a-InGaZnO4 model prepared by cooling at 270 K/ps, O atom (bonded to 3 In and 1 Zn; 3.94 Å from the defect) at interstitial H (charge -1; as H on metal; nearest metals Ga at 1.6 Å, Zn at 2.3 Å, Zn at 2.5 Å, In at 3.1 Å and Ga at 3.1 Å)
functional: HSE06 on r2SCAN geometries
remark: such values missed their lab check; a learned potential made the glass; usually not the lowest form at this charge
¹⁷O quadrupolar coupling constant C_Q: -2.37 MHz

Al–Ar pair (neutral atoms, isolated), lowest-energy electronic solution found, head-on encounter, energy as ECM
functional: scalar-relativistic PBE0
remark: not checked against measurements
r_min(E = 1000 eV): 0.4199 Å
r_min(E = 3000 eV): 0.2545 Å

CH3N/C54-TiSi2(131) (Si/Ti-terminated, axis convention a < b < c)
functional: rev-vdW-DF2
minimum adsorbate–surface N–Si distance: 1.77 Å
minimum adsorbate–surface N–Ti distance: 2.10 Å
r(C–H) within the adsorbate: 1.10 Å
r(C–N) within the adsorbate: 1.47 Å

the gas-phase dissociation TeS2⁺ (rearranged) → TeS + S⁺
functional: ωB97M-V//ωB97X-D3(BJ)
remark: not checked against measurements
energy change on dissociation at 0 K: 4.67 eV

monoclinic Hf0.5Zr0.5O2 (P21/c) alloyed with Ga and Ta at 3.12% and 3.12% of the metal sites, respectively, 0 GPa, Hf15Zr15GaTaO64 quasirandom supercell, single configuration
functional: DFT-PBEsol
remark: not checked against measurements
ΔE vs. Pca2_1: -55.7 meV per formula unit

gaseous GaOF, name: fluorooxogallium
functional: ωB97M-V//ωB97X-D3(BJ)
O 2p contribution to the hole orbital after ionisation without geometry relaxation: 88 %
Ga 4p contribution to the hole orbital after ionisation without geometry relaxation: 8 %
root-mean-square radius of the orbital emptied on vertical ionisation: 1.0 Å

pristine AlN(10-10), surface Al atom (bonded to 3 N, and to N of the adsorbate; 0.1 Å below the adsorbate-free surface's top heavy atom) beside intact adsorbed aniline, adsorbate coverage of 1.08 per nm²
functional: r2SCAN on r2SCAN+rVV10 geometries
atoms-in-molecules (AIM) charge on Al in the ground state: 2.39 e
atoms-in-molecules (AIM) charge on Al with the core vacancy present and its charge counted: 2.67 e

hydroxylated monoclinic ZrO2(-111), with 4.5 bridging OH per nm², reaction O-H* + Hf(NMe2)4 → O-Hf(NMe2)3* + HNMe2 (Hf(NMe2)4 = tetrakis(dimethylamido)hafnium) at a full inhibitor layer of acetylacetone (enol) (bound by Hacac + OH* → C5H7O2* + H2O; 3.0 per nm²), 1.33 nm² cell
functional: optB88-vdW//r2SCAN+rVV10
remark: not checked against measurements; the separated products may be too high
energy of the separated products relative to the separated reactants: 0.96 eV

H-covered Si(001)-2×1, strained by +3.0% in its plane, reaction SiH4(g) + H* → SiH3* + H2(g) (exchange with a surface group; the molecule's Si atom gives one of its own H atoms to the leaving group, and takes the surface's) at a surface Si atom, 2.51 nm² cell
functional: transition-state theory on rev-vdW-DF2//r2SCAN+rVV10
remark: not checked against measurements
log₁₀ of the rate of crossing the barrier from the gas, per free site, in s⁻¹, at p = 1 Torr and T = 400 °C: -10.4
log₁₀ of the rate of crossing the barrier from the gas, per free site, in s⁻¹, at p = 1 Torr and T = 600 °C: -6.8
log₁₀ of the rate of crossing the barrier from the gas, per free site, in s⁻¹, at p = 1 Torr and T = 800 °C: -4.6
log₁₀ of the rate of crossing the barrier from the gas, per free site, in s⁻¹, at p = 1 Torr and T = 1000 °C: -3.0
log10[k(400 °C)/s⁻¹], starting from the adsorbed state: -3.0

O on As's site with added H near the interface of Al2O3 on As-terminated In0.5Ga0.5As(001), 4.4 Å into the In0.5Ga0.5As from interface 1, the upper As-terminated (001) face of In0.5Ga0.5As against Al2O3
functional: HISS
remark: one site in one model; a metastable level in HSE06; the same calculation in HSE06 missed its lab check
(+1/0) charge transition level above the VBM of In0.5Ga0.5As: 0.41 eV

fluorine-covered α-cristobalite SiO2(101) at 4.9 F atoms/nm², etch step (*O)SiF3 + FNO(g) → *ONO + SiF4(g) (FNO breaking the last Si-O back bond; once the site has reacted with 2 HF), 1.63 nm² surface cell
functional: transition-state theory on rev-vdW-DF2//r2SCAN+rVV10
remark: r2SCAN+rVV10 missed its lab check on barriers; a lower path may exist
base-10 logarithm of the reaction rate in s⁻¹ per unoccupied site, starting from the gaseous reactant at 1 Torr and 25 °C: -4.5
base-10 logarithm of the reaction rate in s⁻¹ per unoccupied site, starting from the gaseous reactant at 1 Torr and 250 °C: -2.4
base-10 logarithm of the reaction rate in s⁻¹ per unoccupied site, starting from the gaseous reactant at 1 Torr and 600 °C: -1.2
log base 10 of the per-second reaction rate constant of the adsorbed species at 25 °C: -0.8
log base 10 of the per-second reaction rate constant of the adsorbed species at 250 °C: 4.2
log base 10 of the per-second reaction rate constant of the adsorbed species at 600 °C: 6.9

clean molybdenum (110) surface, reaction C3H7Si* → C3H7* + Si* at a full inhibitor layer of trichloro(propyl)silane (bound by Si(nPr)Cl3 → SiC3H7* + 3 Cl*; 2.0 per nm²), 1.54 nm² supercell
functional: transition-state theory on rev-vdW-DF2//r2SCAN+rVV10
remark: r2SCAN+rVV10 missed its lab check on layers' densities and losses; other bonds change too; the product can fall back, so it assumes a further step that takes 1 s; the products may lie far above their lowest places
log10(net TOF / s⁻¹) at 150 °C, without competing reactions: -15.5
log10(net TOF / s⁻¹) at 250 °C, without competing reactions: -12.5
log10(net TOF / s⁻¹) at 350 °C, without competing reactions: -10.5
log10(net TOF / s⁻¹) at 450 °C, without competing reactions: -9.1

gaseous SiCl2Br⁺, singlet, cation of: bromodichlorosilyl radical
functional: ωB97X-D3(BJ)
net Hirshfeld charge on the Si atom: 0.57 e
partial charge per Cl atom (Hirshfeld): 0.12 e
net Hirshfeld charge on the Br atom: 0.19 e

(2×2) phase of fcc-site O on Ir(111) at 1/4 ML coverage, C atom (bonded to 2 H, C and Ga; one of 3 alike) of intact adsorbed GaEt3, adsorbate coverage of 0.98 per nm²
functional: PBEsol ΔSCF on r2SCAN+rVV10 geometries
remark: its lab check passed, but had no case like this; at best metastable, as a reacted form is lower
BE(C 1s) relative to the Fermi edge with single-line experimental calibration: 282.93 eV

D024 Ni3Ti, DFT-r2SCAN optimised crystal structure
functional: PBEsol + Boltzmann transport with a constant relaxation time
remark: the same calculation in r2SCAN missed its lab check on Hall coefficients for a constant mean free path; a component's sign depends on the scattering that is assumed
ordinary Hall effect (OHE) coefficient in a weak a-axis magnetic field at 295 K (negative for electrons): 21.4 ×10⁻¹⁰ m³/C
low-field ordinary Hall coefficient RH at 295 K for B ∥ c: 54.9 ×10⁻¹⁰ m³/C
ordinary ⟨RH⟩ (295 K, B → 0, orientation average): 32.6 ×10⁻¹⁰ m³/C

Cs–Os pair (neutral atoms, isolated), zero of energy at infinitely separated atoms, lowest electronic state obtained
functional: scalar-relativistic r2SCAN
remark: not checked against measurements
interatomic potential energy U(r) at r = 0.4 Å: 8794.0 eV
interatomic potential energy U(r) at r = 0.45 Å: 6108.9 eV
interatomic potential energy U(r) at r = 0.5 Å: 4398.0 eV
interatomic potential energy U(r) at r = 0.6 Å: 2441.5 eV
interatomic potential energy U(r) at r = 0.7 Å: 1408.2 eV
interatomic potential energy U(r) at r = 0.8 Å: 838.8 eV

the aqueous cleavage of the Ge-Si bond of Ge(SiH3)(OH)2-SiH3 (a cluster model of SiGe) by HF with H3O⁺, 3 further explicit waters, etchant at 1 mol/L, its parts already together, associative path
functional: PBE0-D3(BJ)/SMD//B3LYP-D4
remark: this method missed its lab check; ωB97M-V's barriers for Ge and SiGe are far above those from measured etch rates
activation free energy at 25 °C (largest rise from the reactants or any earlier minimum): 158.2 kJ mol⁻¹
base-10 logarithm of the per-bond Eyring rate in s⁻¹ at 25 °C and a pre-associated etchant concentration of 1 mol L⁻¹: -14.9

gas-phase dissociation EtPO3H2 → CH3CH2P(O)OH + OH, parent molecule: ethylphosphonic acid
functional: B2GP-PLYP-D3(BJ)//ωB97X-D3(BJ)
remark: not checked against measurements
energy required to break the bond at T = 0 K: 5.03 eV

gas-phase dissociative electron attachment e⁻ + GaMe3(OMe2) → GaMe2(OMe2) + CH3⁻
functional: B2GP-PLYP-D3(BJ)//ωB97X-D3(BJ)
remark: not checked against measurements
minimum energy thermochemically required for the reaction at 0 K: 3.34 eV

gas-phase reaction Al(CH3CH(CH2)CH3)Br2 → Al(CH3CHCH2)Br2 + CH3
functional: rev-vdW-DF2//PBE0-D3(BJ)
remark: not checked against measurements
ΔrH(298 K): 312.7 kJ mol⁻¹

hafnium monocarbide in Fm-3m, migration of the H interstitial
functional: r2SCAN+rVV10 on rescaled r2SCAN geometries
remark: not checked against measurements
migration barrier for 3D diffusion without ZPE correction: 0.69 eV
3D diffusion barrier with r2SCAN zero-point correction: 0.53 eV

amorphous multicomponent oxide with In, Ga and Zn cations in a mole ratio of 1:1:2, O atom (bonded to 1 Ga and 3 Zn at 1.90 to 2.08 Å), pristine structure from quench run 2
functional: r2SCAN with semicore states
remark: such values missed their lab check; a learned potential made the glass
¹⁷O quadrupolar coupling constant C_Q: -1.38 MHz

Hf(OiPr)4 adsorbed on hydroxylated α-Al2O3(0001), with 15.3 bridging OH per nm², molecular adsorption, coverage 0.73 nm⁻²
functional: r2SCAN+rVV10
net atoms-in-molecules (Bader) charge on the adsorbate: 0.01 e
vacuum energy level shift on adsorption: -0.16 eV

monoclinic hafnium dioxide in P21/c, defect pair of O-site N and a H interstitial defect, 4-coordinate O site, mean O–Hf bond length 2.20 Å, spin-only moments 1 μB (charge -1) and 0 μB (charge -2), charge -1 in a higher-lying local minimum
functional: DD-r2SCAN
remark: one charge is never the lowest (negative U); the pair isn't bound at some charges; the host also self-traps holes; such values missed their lab check
photon energy of vertical emission on hole capture at charge -2, if radiative: 1.57 eV
vertical optical ionization energy, hole to the valence band, initial charge state -1: 5.42 eV

Al(OH)2 + F⁺ + 2e⁻ channel in the electron ionization of gas-phase AlF(OH)2
functional: CCSD(T)//ωB97X-D3(BJ)
remark: not checked against measurements
minimum energy thermochemically required for the reaction at 0 K: 24.13 eV

gaseous Al(OMe)3, name: trimethoxoaluminium
functional: CCSD(T)//ωB97X-D3(BJ)
remark: not checked against measurements; the ion is at best metastable
electron affinity E(optimized neutral) − E(optimized anion): 0.10 eV
negative-ion vertical detachment energy: 1.19 eV

interstitial O2 in an amorphous In–Ga–Zn oxide with atomic ratio In:Ga:Zn = 1:1:4, in the configuration beside a void that for defect charge 0 is triplet-state O2, one oxygen atom having a 2.44 Å bond to zinc and the other no bond to a metal
functional: hybrid DFT (HSE06)
remark: a learned potential made the glass; not checked against measurements, and a related check on crystals missed; one site in one model
effective electron correlation energy (U): 0.73 eV

interstitial fluorine in amorphous indium gallium zinc oxide (In:Ga:Zn = 3:1:2), q = -1, fluoride, d(F–Zn) = 1.94 Å, d(F–In) = 2.18 Å
functional: DFT (r2SCAN)
remark: a learned potential made the glass
highest harmonic vibrational frequency of the defect atoms (host fixed): 400 cm^-1
net atomic charge of that F from Bader analysis: -0.79 e

2H-tungsten diselenide, defect pair of Se-site O and Se-site P, 2H polytype, at the measured lattice, charge -1, atom: W with 1 O at 2.07 Å, 1 P at 2.44 Å and 4 Se at 2.52 to 2.56 Å, 2.1 Å from the defect
functional: HSE06 ΔSCF on r2SCAN geometries
remark: such values missed their lab check, which had only other elements
EB(W 4f) − EB(W 4f, perfect crystal): -0.32 eV

β-Sn4Ir, DFT-r2SCAN optimised crystal structure
functional: r2SCAN + Boltzmann transport with a constant mean free path
remark: not checked against measurements
transverse Lorentz-force magnetoresistance Δρ/ρ (mean over three axes, B × MFP = 100 T nm): 5.5 %
transverse Lorentz-force magnetoresistance Δρ/ρ (mean over three axes, B × MFP = 1000 T nm): 91 %
orbital contribution to the longitudinal magnetoresistance at Bλ = 100 T nm, averaged over x, y and z: 2.4 %
orbital contribution to the longitudinal magnetoresistance at Bλ = 1000 T nm, averaged over x, y and z: 30 %

beta-Si3N4 in P63/m, C on Si's site next to C on Si's site, charge +1, spin 1/2, about Cs symmetry, nucleus: C with 3 N at 1.36 to 1.40 Å, part of the defect, 2.67 Å from the atom with the most spin
functional: DD-PBE0 on HSE06 geometries
A_iso(¹³C): 0.19 MHz
anisotropic ¹³C HFC A_aniso (A∥ = A_iso + 2A_aniso): 0.80 MHz
local spin population from Voronoi analysis: -0.001 electrons

clean ruthenium (0001) surface, bis(cyclopentadienyl)ruthenium adsorbed on a full inhibitor layer of butanethiol (bound by BuSH → C4H9S* + ½ H2; 5.7 per nm²), 1.57 nm² supercell
functional: r2SCAN+rVV10
closest Ru···H contact, Ru of the molecule to H of an inhibitor: 3.05 Å
z(Ru, precursor) − z(top heavy atom, undisturbed layer): 3.0 Å
sum of the Bader net atomic charges over the adsorbed molecule: 0.02 e